Compound & System & Theory & Remark & Result \\
\hline
reaction Al(CH3)* → Al* + CH3* on Al/Cu-terminated η2-CuAl(001) (axes b < c < a) & - & harmonic transition-state theory on optB88-vdW//rev-vdW-DF2 & the same calculation in rev-vdW-DF2 missed its lab check on barriers & log10 of the forward rate constant in s⁻¹ at 200 °C 7.8; log10 of the forward rate constant in s⁻¹ at 300 °C 8.5; log10 of the forward rate constant in s⁻¹ at 400 °C 9.0; log10 of the backward rate constant in site⁻¹ s⁻¹ at 300 °C and unit coverages 7.6 \\
pristine (0001) facet of hexagonal-phase La2O3 & C atom (bonded to H and 2 C, and to La of the surface; one of 2 alike) of intact adsorbed aniline, coverage 0.83 × 10¹⁴ cm⁻² & PBEsol ΔSCF on r²SCAN+rVV10 geometries & not checked against measurements; a little less sure, as it converged slowly & core-level C 1s binding-energy shift (relative to C bonded to H and 2 C in gaseous aniline, C-C 1.39 Å, the higher in binding energy of 2 such) -0.41 eV \\